Calculated properties

| crystal | space group | system | method | remark | D(E) averaged from about 0.2 eV below to about 0.2 eV above EF [states/eV per atom] |
|---|---|---|---|---|---|
| TaAu4 | I4/mmm | (110) surface, 8.2 Å film | HSE12s | - | 0.464 |
| Mg2NbPd3 | P4/mmm | (110) slab, thickness t = 10.3 Å | DFT-PBEsol | doubtful | 0.500 |